Computed values

W3AlC2 in P6_3/mmc was studied in DFT (PBEsol), where its volume per atom equals 12.3 A^3/atom.